DFT-PBEsol gives layered hexagonal Al₀.₇₅Sc₀.₂₅N with its layers held flat and As on 8.33% of the anion sites (cell and ions relaxed to zero stress, single Al₃₆Sc₁₂N₄₄As₄ SQS cell) (remark: not checked against measurements) a lattice constant a of 3.461 Å and a lattice constant c of 4.412 Å.
DFT-r2SCAN gives a single vacancy adjacent to a single vacancy (Vac_C–Vac_C) in cubic diamond (C) (total magnetization (μB): 1 for q = +1, 2 for q = 0) (remark: the spin is unsure; such values missed their lab check) an emission width at 0 K (electron capture at charge +1) of 0.23 eV and an emission width at 0 K (hole capture at charge 0) of 0.19 eV.
optB86b-vdW on r2SCAN geometries gives dissolved Li in RuTi [Pm-3m] (rich limits set by the pure elements or spontaneous vacancies, ignoring other compounds) (remark: the same calculation in r2SCAN missed its lab check; may not be converged with the cell's size; this route is in doubt) an equilibrium activation energy of diffusion by Ti vacancies, from its most stable site (Ru-rich) of 5.04 eV and an equilibrium activation energy of diffusion by Ti vacancies, from its most stable site (Ti-rich) of 7.60 eV.
DFT-r2SCAN gives a freestanding 0.44 nm thick membrane with (101) surface orientation, made of ZrAl₃ [I4/mmm] (D023, 9 atomic planes, Al on top and bottom, termination cut 0.49 Å over the next Al layer, 300 K, j ∥ [11̄1̄]) (remark: not checked against measurements; the relaxation wasn't fully converged; magnetic here, unlike the bulk, perhaps spuriously; functionals differ widely on its moments) a ballistic conductance per width (Fermi level shifted by -0.2 eV) of 2.91 G₀/nm, a ballistic conductance per width (Fermi level shifted by -0.1 eV) of 3.06 G₀/nm, a ballistic conductance per width (Fermi level shifted by +0.1 eV) of 3.06 G₀/nm and a ballistic conductance per width (Fermi level shifted by +0.2 eV) of 2.87 G₀/nm.
DFT-r2SCAN predicts that an O atom (neighbours Ga at 1.86 Å (which has 4 O), Ga at 1.88 Å (4 O), Ga at 1.96 Å (5 O); 2.95 Å from the defect) at an O vacancy holding one H (charge -1; as H on metal; the missing O was bonded to 3 Ga; nearest metals Ga at 1.9 Å, Ga at 2.1 Å, Ga at 2.4 Å, Ga at 2.7 Å and Ga at 3.4 Å) in amorphous In-Ga oxide (In:Ga = 1:2) (remark: such values missed their lab check; a learned potential made the glass; it may ionize in a larger cell; metals trap two of the electrons, and in HSE06 such forms are almost never as stable as charge +1) has a quadrupole coupling C_Q of ¹⁷O of 6.23 MHz and a field-gradient asymmetry η of 0.65.
DFT-HSE06 predicts that Zr replacing La adjacent to N replacing O (Zr_La–N_O) in A-La₂O₃ (global-minimum configuration found for each charge state) (remark: an unsure charge correction; not checked against measurements) has a relaxation volume (charge +3, Fermi level at the valence band top) of 4.8 Å³ and a relaxation volume (charge +3, Fermi level at the conduction band bottom) of 7.3 Å³.
r2SCAN on HSE06 geometries gives Sr replacing Hf adjacent to F replacing O (Sr_Hf–F_O) in HfO₂ [Pca2₁] (charge 0, spin 1/2, on the O site with 3 Hf at a mean 2.10 Å, about C1 symmetry, nucleus: O with 1 O at 2.07 Å, 2 Hf at 2.08 Å and 1 Sr at 2.33 Å, with the most spin) (remark: this charge is never the stable one; the electron may be partly the host's own) a quadrupole coupling eQVzz/h of ¹⁷O of -8.97 MHz and a net spin on the atom (in its Voronoi cell) of 0.557 electrons.
RPBE//rev-vdW-DF2 gives the reaction (Cp)* → CHCHCHCHCH* on Al-terminated NiAl(100) (remark: not checked against measurements) a reaction energy (each species adsorbed separately) of 0.16 eV.
DFT-PBEsol predicts that substitutional Sb on the Au site at the 1/2⟨110⟩ 60° dislocation in Au [Fm3̄m] (1/2⟨110⟩(111) slip system, dislocation line along ⟨110⟩, one defect every 8.7 Å along the dislocation) has a distance from Sb to its nearest atom (in the bulk) of 2.91 Å and a Löwdin charge of Sb (in the bulk) of -0.40 e.
optB86b-vdW on r2SCAN geometries predicts that Mn replacing N (Mn_N) in V₂N [P3̄1m] (lowest of the nonequivalent sites, elemental-reference or zero-vacancy-energy bounds for the rich limits, equilibrium with other compounds disregarded) (remark: not checked against measurements) has a solution energy (V-rich, Mn from bulk Mn) of 2.48 eV and a solution energy (N-rich, Mn from bulk Mn) of 5.77 eV.
r2SCAN+rVV10 predicts that a bilayer of GaSe-type Ga2SSe (S-Ga-Ga-Se from the bottom) on HfS2 sliding from AbC AccA to AbC BaaB stacking (anion positions in capital letters, lowest plane first, strained to remove the lattice mismatch) (remark: not checked against measurements) has a lattice constant of 3.646 Å, a biaxial strain of the HfS2 layer of 0.52 %, a biaxial strain of the GaSe-type Ga2SSe (S-Ga-Ga-Se from the bottom) layer of -0.50 %, a magnitude of the electrostatic potential step across a lone GaSe-type Ga2SSe layer on this lattice of 0.215 V, a change in the electrostatic potential step (vacuum above minus below) of -35.8 mV and a switchable 2D polarization (half the magnitude of the change in the vertical dipole per area) of 0.159 pC/m.
r2SCAN ΔSCF gives an O atom (neighbours In at 2.15 Å (which has 5 O), In at 2.23 Å (5 O), In at 2.29 Å (6 O), In at 2.33 Å (5 O)) in a-InGaZnO (In:Ga:Zn = 10:1:1) (quenched structure 6, no defects) (remark: not checked against measurements; a learned potential made the glass) a core-level O 1s binding-energy shift (relative to its element's mean in the defect-free film) of 0.13 eV.
ωB97M-V/SMD//B3LYP-D4 gives the aqueous cleavage of the Si-C bond of Si(OH)3-C2H5 (a cluster model of a low-k film, as made or after a plasma) by acid hydrolysis with H3O⁺ (3 further explicit waters, etchant at 1 mol/L, dissociative path) (remark: this method missed its lab check; the change with temperature is unreliable; probably too high, as the hydronium must stay beside the bond) a Gibbs energy barrier at 80 °C (largest rise from the reactants or any minimum reached first) of 181.9 kJ/mol, a log10 of the Eyring rate per bond in s⁻¹ (80 °C, 1 mol/L of etchant) of -14.0, a Gibbs energy barrier at 160 °C (largest rise from the reactants or any minimum reached first) of 197.5 kJ/mol and a log10 of the Eyring rate per bond in s⁻¹ (160 °C, 1 mol/L of etchant) of -10.9.
PBEsol on HSE06 geometries predicts that an Al vacancy defect adjacent to Hf replacing Al (Vac_Al–Hf_Al) in alpha-Al₂O₃ (charge -1, spin 1/2, about C1 symmetry, nucleus: O with 3 Al at 1.87 to 1.99 Å, with the most spin) has an isotropic ¹⁷O hyperfine coupling a of -25.0 MHz, an axial ¹⁷O hyperfine coupling b (A∥ = a + 2b) of -85.0 MHz, a quadrupole coupling eQVzz/h of ¹⁷O of -7.66 MHz and a net spin on the atom (in its Voronoi cell) of 0.555 electrons.
r2SCAN with semicore states predicts that an O atom (bonded to 3 In and 1 Zn at 2.08 to 2.27 Å) in amorphous In-Zn oxide (In:Zn = 2:1) (defect-free, quenched sample 5) (remark: such values missed their lab check; a learned potential made the glass) has a quadrupole coupling C_Q of ¹⁷O of 1.81 MHz.
PBE0-D3(BJ)/SMD//B3LYP-D4 gives the aqueous cleavage of the Si-N bond of Si(OSi(OH)3)(OH)2-NHSiH3 (a cluster model of nitride with silica on it) by H2F3⁻ (microsolvated by 3 extra waters, 1 mol/L etchant, associative route) (remark: this method missed its lab check) a Gibbs energy of the reactant complex relative to the separated reactants (25 °C) of 7.0 kJ/mol, a Gibbs energy of the first transition state relative to the separated reactants (Si-F forms, 25 °C) of 36.1 kJ/mol, a Gibbs energy of the intermediate relative to the separated reactants (adduct, 25 °C) of -21.0 kJ/mol, a Gibbs energy of the second transition state relative to the separated reactants (Si-N breaks, 25 °C) of -8.9 kJ/mol and a Gibbs energy of the product complex relative to the separated reactants (25 °C) of -60.9 kJ/mol.
HSE06 on r2SCAN geometries gives an O atom (bonded to 4 In; 3.57 Å from the defect) at an O vacancy (charge 0; the missing O was bonded to 4 In; nearest metals In at 1.8 Å, In at 1.9 Å, In at 1.9 Å, In at 3.6 Å and In at 3.7 Å) in a-InGaZnO (In:Ga:Zn = 5:1:3) (remark: such values missed their lab check; a learned potential made the glass; the sign means little, as η is near 1) a quadrupole coupling C_Q of ¹⁷O of 3.70 MHz.
DFT-r2SCAN gives a Ga vacancy defect adjacent to Be replacing Ga (Vac_Ga–Be_Ga) in zinc-blende GaAs [F4̄3m] (total magnetization (μB): 2 for q = -2, 1 for q = -3) (remark: the pair isn't bound at some charges; this method missed its lab check) a transition level above valence band (-2/-3) of 0.53 eV and a transition level below conduction band (-2/-3) of 0.43 eV.
rev-vdW-DF2 predicts that the reaction CHCHC* → C2H2* + C* on Rh(100) (remark: not checked against measurements) has a reaction energy (each species adsorbed separately) of -1.18 eV.
DFT-r2SCAN gives an added Hf atom in a-SiN:H (H content 20 at.%) (net charge 0, mean of per-cell minimum-energy sites) (remark: the glass is a bond-switching model) a Bader charge of Hf of 2.32 e and a net spin moment of 0.0 μB.
HSE06 ΔSCF on r2SCAN+rVV10 geometries predicts that an N atom (bonded to 2 C and Hf; one of 3 alike) of intact adsorbed Hf(NEt2)4 on amorphous SiO₂ surface with F at an areal density of 4.1 atoms/nm² (adsorption density 0.69 nm⁻²) (remark: not checked against measurements; one small patch, and a learned potential made the glass; the surface is metastable, as it has a lower form) has a core-level N 1s binding-energy shift (relative to N bonded to 2 C and Hf in gaseous Hf(NEt2)4) of 0.63 eV.
optB88-vdW//rev-vdW-DF2 gives dissociation of adsorbed CHCC into adsorbed CH and C2 on the (101) surface of θ-CuAl₂, Al/Cu-terminated (remark: the same calculation in rev-vdW-DF2 missed its lab check; the surface itself rearranges) an activation barrier from the adsorbed reactant of 1.37 eV.
HISS gives a Si dangling-bond site backed by three N and substituted with Sb, near the interface of Si₃N₄ on the polar orientations of GaN (N-face (0001̄) GaN/a-Si₃N₄ interface 2, 1.0 Å into the Si₃N₄) (remark: one site in one model; not checked against measurements) a passivation reaction energy (negative if exothermic) exchanging atoms with rhombohedral Sb and Si (Fermi level at mid-gap of GaN) of 2.39 eV.
optB88-vdW//rev-vdW-DF2 predicts that AlH(CH3) adsorbed on Al-terminated RuAl(100) precovered with 5.6 Cl per nm² (1.07 nm² cell) (remark: the same calculation in rev-vdW-DF2 missed its lab check on clean surfaces; the search may have missed a lower arrangement of the layer) has a formation energy (against Al(s) and CH4(g)) of -0.91 eV and a change in adsorption energy from the clean surface (positive if weaker) of -0.96 eV.
r2SCAN+rVV10 gives an isolated Au atom on a WSe₂ monolayer under 3% in-plane biaxial tensile strain a distance to the nearest Se atom (at the easiest hop's saddle) of 2.47 Å, a height above the clean surface's outermost atom (at the easiest hop's saddle) of 2.35 Å, a Bader charge (at the easiest hop's saddle) of -0.16 e and a magnitude of its Hirshfeld spin moment (at the easiest hop's saddle) of 0.65 μB.
r2SCAN+rVV10 gives a short-circuited Mo(110)/wurtzite Al₀.₆₇Sc₀.₃₃N(0001)/Mo(110) capacitor (8 cation planes thick, ordered alloy with zigzag chains of the rarer cation, bcc Mo strained to fit the film, single domain, with 1/3 F added for each outermost cation at its top interface, polarized away from the top interface) (remark: not checked against measurements; an interface reacted; includes any change in the interface's reconstruction) an energy change from the stoichiometric interface (relative to F2 at 0 K, uncorrected) of -3.64 eV per F added.
HSE06 (partly with r2SCAN force constants) + T-matrix and Boltzmann transport gives Pb replacing In (Pb_In) in ZB InAs (+1 charge state, 1 × 10²⁰ defects per cm³, excluding phonon scattering by free carriers) (remark: the same calculation in r2SCAN missed its lab check on dopants that give free carriers; the defect's scattering is probably a little low) a mean phonon-defect scattering rate (0.5 THz) of 0.042 ns⁻¹, a mean phonon-defect scattering rate (1 THz) of 1.5 ns⁻¹, a mean phonon-defect scattering rate (1.5 THz) of 33 ns⁻¹ and a mean phonon-defect scattering rate (2 THz) of 17 ns⁻¹.
ωB97M-V/SMD//B3LYP-D4 predicts that H₃PO₄-assisted hydrolysis of the Si–Ge bond in the SiGe cluster model SiH(OH)₂-GeH₃ in aqueous solution (microsolvated by 3 extra waters, 1 mol/L etchant, associative route) (remark: this method missed its lab check; in ωB97M-V/SMD it lies below a neighboring minimum, so is no barrier from that side) has a Gibbs energy of the first transition state relative to the separated reactants (Si-O forms and H transfer, 25 °C) of 81.1 kJ/mol and a Gibbs energy of the third transition state relative to the separated reactants (H transfer, 25 °C) of 56.9 kJ/mol.
DFT-HSE06 predicts that a C vacancy near the SiO₂/SiC (4H) interface on the polar faces, structure model 3 (SiO₂ on C-face 4H-SiC(0001̄), interface 2, 0.7 Å deep in the 4H-SiC, site with 4 Si neighbours) (remark: one site in one model; the defect moves or rebonds away from this site; includes a wider rearrangement of the stack; not converged with the cell's size; this method missed its lab check) has an effective correlation energy U (charge +1) of -3.57 eV.
DFT-r2SCAN predicts that H_O (one H on an O site) in amorphous In-Ga-Sn oxide with In:Ga:Sn = 1:1:1 (q = -1, H–Sn = 1.71 Å, H–In = 2.40 Å, nearest O at 2.30 Å from H) (remark: a learned potential made the glass; this method's wavenumbers just missed their lab check) has a highest harmonic wavenumber of H of 1891 cm-1 and a Bader charge of H of -0.37 e.
TASK predicts that O vacancy with added N near the amorphous HfO₂/amorphous In₃GaZn₂O₈ interface (at a depth of 0.0 Å in amorphous HfO₂ from interface 2) (remark: one site in one model; a metastable level in HSE06; includes a wider rearrangement of the stack; the same calculation in HSE06 missed its lab check) has a transition level above valence band of amorphous In3GaZn2O8 (+2/+1) of 1.37 eV.
optB86b-vdW predicts that a parallel bilayer of CdCl₂ on HfSe₂ midway between AbC AbC and AbC BcA stacking (anion positions in capital letters, lowest plane first, strained to remove the lattice mismatch) (remark: not checked against measurements; sensitive to the choice of valence shells) has an energy relative to AbC AbC stacking of 17.61 meV per unit cell and an interlayer spacing between the facing atomic planes of 3.181 Å.